Calculated properties

Q: What does HSE06 give for BaSrScTiO6 (space group #216)?
A: The ν_H is 0.266, the speed of sound (longitudinal, polycrystalline) is 7.228 km s⁻¹, the polycrystalline shear wave velocity is 4.084 km s⁻¹ and the elastic-constant Debye temperature T_D is 572.9 K.